DFT results

When Cu_Ga at the As-core Lomer edge dislocation in GaAs (gallium arsenide) (F-43m, No. 216) (Burgers vector 1/2⟨110⟩, line along ⟨110⟩, glide plane (001), core structure: 5/7 ring, one defect per 16.0 Å of line) is calculated with HSE06 on r²SCAN geometries (remark: the same calculation in r2SCAN missed its lab check in Si; includes the potential of a charged line, which depends on the cell; the crystal between the cell's cores is strongly sheared), the dislocation binding energy for a Fermi level 0.28 eV above the valence band maximum, positive if attractive is 1.16 eV and the dislocation binding energy for a Fermi level 0.69 eV above the valence band maximum, positive if attractive is 1.37 eV.
When interstitial He atom at the Si-type core of the Frank partial of vacancy character in SiC (silicon carbide) (P63mc, No. 186) (4H polytype, b = 1/4[0001], ξ along ⟨11-20⟩, faulted (0001) plane, lowest-energy core among those searched, 12.3 Å line length per defect) is calculated with HSE06 on r²SCAN geometries (remark: the same calculation in r2SCAN missed its lab check in Si; the clean core has a lower form, which was corrected for), the dislocation binding energy for a Fermi level 0.59 eV above the valence band maximum, positive if attractive is 1.85 eV and the dislocation binding energy for a Fermi level 2.27 eV above the valence band maximum, positive if attractive is 1.38 eV.